Computed values

r²SCAN+U run on Ni2CrTi3(PO4)6 [R3] finished: elastic stiffness C11 = 256 GPa, elastic stiffness C12 = 117 GPa, elastic stiffness C13 = 92.9 GPa, elastic stiffness C33 = 206 GPa, elastic stiffness C44 = 60.6 GPa, elastic stiffness C14 = -3.5 GPa
r²SCAN+U run on ErNiO3 [P21/c] finished: elastic stiffness C11 = 293 GPa, elastic stiffness C12 = 161 GPa, elastic stiffness C13 = 130 GPa, elastic stiffness C22 = 304 GPa, elastic stiffness C23 = 148 GPa, elastic stiffness C33 = 331 GPa
r2SCAN meta-GGA run on Ti2Ni2Pd [P4/mbm] finished: elastic stiffness C11 = 288 GPa, elastic stiffness C12 = 134 GPa, elastic stiffness C13 = 139 GPa, elastic stiffness C33 = 236 GPa, elastic stiffness C44 = 76.7 GPa, elastic stiffness C66 = 92.9 GPa
r²SCAN+U run on double perovskite Ba2NiWO6 finished: elastic stiffness C11 = 221 GPa, elastic stiffness C12 = 106 GPa, elastic stiffness C44 = 93.0 GPa
r2SCAN meta-GGA run on ScZr4Se8 [R-3m] finished: elastic stiffness C11 = 128 GPa, elastic stiffness C12 = 30.0 GPa, elastic stiffness C13 = 31.3 GPa, elastic stiffness C33 = 82.0 GPa, elastic stiffness C44 = 34.5 GPa, elastic stiffness C14 = -9.7 GPa
r2SCAN meta-GGA run on La2RuIn8 [P4/mmm] finished: elastic stiffness C11 = 122 GPa, elastic stiffness C12 = 35.8 GPa, elastic stiffness C13 = 40.4 GPa, elastic stiffness C33 = 114 GPa, elastic stiffness C44 = 40.6 GPa, elastic stiffness C66 = 38.9 GPa
r²SCAN+rVV10 run on InAl4Sb5 [Imm2] finished: elastic stiffness C44 = 38.5 GPa, elastic stiffness C55 = 38.4 GPa, elastic stiffness C66 = 20.6 GPa
r²SCAN+rVV10 run on C3H5N3S [P21/c] finished: elastic stiffness C11 = 18.3 GPa, elastic stiffness C12 = 8.5 GPa, elastic stiffness C13 = 10.7 GPa, elastic stiffness C22 = 14.5 GPa, elastic stiffness C23 = 7.3 GPa, elastic stiffness C33 = 18.5 GPa
r2SCAN meta-GGA run on MgCrTeO6 [P-31c] finished: elastic stiffness C11 = 318 GPa, elastic stiffness C12 = 136 GPa, elastic stiffness C13 = 120 GPa, elastic stiffness C33 = 286 GPa, elastic stiffness C44 = 148 GPa, elastic stiffness C15 = -20.7 GPa
r2SCAN meta-GGA run on SrSnO3 [Cmcm] finished: elastic stiffness C44 = 85.6 GPa, elastic stiffness C55 = 60.6 GPa, elastic stiffness C66 = 70.0 GPa
r2SCAN meta-GGA run on Fe2RhPd3 [Cmmm] finished: elastic stiffness C44 = 106 GPa, elastic stiffness C55 = 105 GPa, elastic stiffness C66 = 92.4 GPa
r²SCAN+rVV10 run on CaMnSi [P4/nmm] finished: elastic stiffness C11 = 134 GPa, elastic stiffness C12 = 10.6 GPa, elastic stiffness C13 = 39.3 GPa, elastic stiffness C33 = 95.2 GPa, elastic stiffness C44 = 47.8 GPa, elastic stiffness C66 = 51.8 GPa